DFT (r2SCAN) gives the Si_Hf substitution in the TaN(001)/amorphous HfO₂/TaN(001) sandwich containing 4.8 extra O per nm² (3.0 Å from the outermost electrode layer at interface 1, site with 1 N + 6 O nearest neighbours, areal density 8.0×10¹³ cm⁻²) (remark: one site in one model; includes a wider rearrangement of the stack; another form of the defect shifts it differently; only its sign was checked against measurements) an electron injection barrier shift (positive = EWF increase) of -0.11 eV.

hybrid DFT (HSE06) predicts that W on Al's site in a stack of amorphous Al2O3 between W(110) electrodes with 6.2 more O per nm² (2.4 Å from the electrode's outer plane at interface 1, at a site bonded to 4 O, 8.8×10¹³ per cm²) (remark: one site in one model; includes another atom's leaving its site; another form of the defect shifts it differently; only its sign was checked against measurements) has an electron injection barrier shift (positive = EWF increase) of 0.86 eV.

DFT (PBEsol) predicts that interstitial H in a stack of orthorhombic Hf0.5Zr0.5O2 between TiN(111) electrodes with 5.6 more O per nm² (interface 1, 2.5 Å from the electrode's surface plane, 6.3×10¹³ /cm²) (remark: one site in one model; the oxide holds a little charge at the Fermi level; only its sign was checked against measurements) has an electron injection barrier shift (positive = EWF increase) of 0.11 eV.

hybrid DFT (HSE06) predicts that F substituting for N in a TiN(001)/monoclinic ZrO₂(010)/TiN(001) stack carrying 5.5 extra O atoms per nm² (in the interfacial atomic layer of the electrode at interface 1, 5 Ti nearest neighbours, areal density 9.2×10¹³ cm⁻²) (remark: one site in one model; only its sign was checked against measurements) has an electron injection barrier shift (positive = EWF increase) of 0.03 eV.

hybrid DFT (HSE06) predicts that N on O's site in a stack of amorphous HfO2 and amorphous SiO2 between TiN(001) electrodes with 1.7 more O per nm² (at interface 2 (electrode/amorphous SiO₂), 2.1 Å from the electrode's outer plane, bonded to 1 Si and 1 Ti, 8.6×10¹³ per cm²) (remark: one site in one model; only its sign was checked against measurements) has an electron injection barrier shift (positive = EWF increase) of 0.12 eV.

DFT (PBEsol) predicts that Mo(110)/m-HfO₂(010)/Mo(110) stack with an interstitial N (interface 1, 1.4 Å from the electrode's surface plane, 9.4×10¹³ /cm²) (remark: one site in one model; only its sign was checked against measurements) has an electron injection barrier shift (positive = EWF increase) of 0.08 eV.

hybrid DFT (HSE06) predicts that H on O's site in a stack of amorphous SiO₂ between Mo(110) electrodes with 1.8 more O per nm² (1.1 Å from the outermost electrode layer at interface 1, site with 2 Mo + 1 Si nearest neighbours, areal density 8.9×10¹³ cm⁻²) (remark: one site in one model; the defect moves or rebonds away from this site; includes a wider rearrangement of the stack; only its sign was checked against measurements) has an electron injection barrier shift (positive = EWF increase) of 0.17 eV.

DFT (r2SCAN) predicts that Nb substituting for Hf in a TiN(001)/monoclinic HfO₂(010)/TiN(001) stack carrying 3.7 extra O atoms per nm² (2.9 Å from the electrode's outer plane at interface 1, at a site bonded to 6 O, 9.4×10¹³ per cm²) (remark: one site in one model; only its sign was checked against measurements) has an electron injection barrier shift (positive = EWF increase) of -0.01 eV.

DFT (PBEsol) predicts that the fluorine interstitial in an orthorhombic Hf₀.₅Zr₀.₅O₂ capacitor with W(001) electrodes (interface 1, 1.9 Å from the electrode's surface plane, 7.5×10¹³ /cm²) (remark: one site in one model; the oxide holds a little charge at the Fermi level; only its sign was checked against measurements) has an electron injection barrier shift (positive = EWF increase) of -0.03 eV.

LAK gives an N vacancy in a TiN(001)-electrode stack of amorphous SiO₂ holding 1.7 more O per nm² (in the electrode, 4.2 Å from interface 1, coordinated by 6 Ti, 8.6×10¹³ cm⁻²) (remark: one site in one model; only its sign was checked against measurements) an electron injection barrier shift (positive = EWF increase) of 0.00 eV.

DFT (PBEsol) predicts that interstitial oxygen in a monoclinic HfO₂(001) stack between TaC(001) electrodes (interface 2, 3.9 Å on the electrode side, density per area 7.5×10¹³ cm⁻²) (remark: one site in one model; only its sign was checked against measurements) has an electron injection barrier shift (positive = EWF increase) of 0.00 eV.

hybrid DFT (HSE06) gives Cl on O's site in a stack of monoclinic HfO2(001) between Ti3AlC(001) electrodes (2.2 Å from the electrode's outer plane at interface 1, at a site bonded to 2 Hf + 1 Ti, 7.5×10¹³ per cm²) (remark: one site in one model; the defect moves or rebonds away from this site; another form of the defect shifts it differently; run without spin; only its sign was checked against measurements) an electron injection barrier shift (positive = EWF increase) of -0.01 eV.

hybrid DFT (HSE06) gives H replacing O in the W(110)/m-HfO₂(010)/W(110) MIM stack (1.5 Å from the outermost electrode layer at interface 1, site with 1 Hf + 2 W nearest neighbours, areal density 9.4×10¹³ cm⁻²) (remark: one site in one model; includes another atom's leaving its site; only its sign was checked against measurements) an electron injection barrier shift (positive = EWF increase) of -0.04 eV.

DFT (r2SCAN) gives the La_Hf substitutional defect in an Ru(0001)/amorphous HfO₂/Ru(0001) metal-insulator-metal stack (2.6 Å from the outermost electrode layer at interface 1, site with 5 O + 3 Ru nearest neighbours, areal density 10.5×10¹³ cm⁻²) (remark: one site in one model; includes a wider rearrangement of the stack; only its sign was checked against measurements) an electron injection barrier shift (positive = EWF increase) of 0.37 eV.

DFT (r2SCAN) predicts that Cl substituting for O in a stack of amorphous SiO₂ sandwiched between TaN(001) electrodes, with 4.0 nm⁻² of excess O (2.5 Å from the outermost electrode layer at interface 1, site with 1 Si + 1 Ta nearest neighbours, areal density 8.0×10¹³ cm⁻²) (remark: one site in one model; only its sign was checked against measurements) has an electron injection barrier shift (positive = EWF increase) of -0.41 eV.

LAK gives Al on Hf's site in a stack of monoclinic HfO2(010) between Pt(111) electrodes (3.1 Å from the electrode's outer plane at interface 1, in the monoclinic HfO2, at a site bonded to 7 O, 9.4×10¹³ per cm²) (remark: one site in one model; the defect moves or rebonds away from this site; run without spin; only its sign was checked against measurements) an electron injection barrier shift (positive = EWF increase) of 0.11 eV.

hybrid DFT (HSE06) predicts that H on O's site in a stack of amorphous Al2O3 between TiN(001) electrodes (1.9 Å from the electrode's outer plane at interface 1, at a site bonded to 3 Al + 1 Ti, 8.6×10¹³ per cm²) (remark: one site in one model; includes another atom's leaving its site; includes a wider rearrangement of the stack; another form of the defect shifts it differently; only its sign was checked against measurements) has an electron injection barrier shift (positive = EWF increase) of 0.17 eV.

LAK predicts that an oxygen vacancy in an O-excess (6.2 nm⁻²) stack of amorphous Al₂O₃ between Mo(110) electrodes (N = 8.9×10¹³ cm⁻², a-Al₂O₃ site coordinated to 3 Al, 3.9 Å from the electrode's outermost plane at interface 2) (remark: one site in one model; includes a wider rearrangement of the stack; only its sign was checked against measurements) has an electron injection barrier shift (positive = EWF increase) of -0.48 eV.

DFT (r2SCAN) predicts that F on O's site in a stack of amorphous SiO₂ between W(110) electrodes with 1.8 more O per nm² (3.0 Å from the outermost electrode layer at interface 1, site with 1 Si + 2 W nearest neighbours, areal density 8.8×10¹³ cm⁻²) (remark: one site in one model; the defect moves or rebonds away from this site; includes a wider rearrangement of the stack; only its sign was checked against measurements) has an electron injection barrier shift (positive = EWF increase) of 0.18 eV.

DFT (PBEsol) gives a Ru vacancy in a stack of amorphous Al2O3 between Ru(0001) electrodes (outermost electrode layer at interface 1, site coordinated by 1 O + 9 Ru, 10.5×10¹³ cm⁻²) (remark: one site in one model; includes a wider rearrangement of the stack; only its sign was checked against measurements) an electron injection barrier shift (positive = EWF increase) of -0.06 eV.

LAK predicts that a Ru vacancy in a stack of amorphous SiO2 between Ru(0001) electrodes with 1.1 more O per nm² (outermost electrode layer at interface 1, site coordinated by 1 O + 9 Ru, 10.5×10¹³ cm⁻²) (remark: one site in one model; only its sign was checked against measurements) has an electron injection barrier shift (positive = EWF increase) of -0.05 eV.

hybrid DFT (HSE06) predicts that C substituting for O in a stack of amorphous Al₂O₃ sandwiched between TaN(001) electrodes, with 4.8 nm⁻² of excess O (2.1 Å from the outermost electrode layer at interface 1, site with 2 Al + 1 Ta nearest neighbours, areal density 8.0×10¹³ cm⁻²) (remark: one site in one model; only its sign was checked against measurements) has an electron injection barrier shift (positive = EWF increase) of 0.16 eV.